Computed values

[DFT-r2SCAN] WRu4Co3 (Cmm2), at p = 1.5 GPa: DOS within ~0.2 eV of E_F = 0.934 states/eV per atom, spin polarization ratio near the Fermi energy = -5.34 %, largest local spin magnetic moment μ_spin = 1.330 μB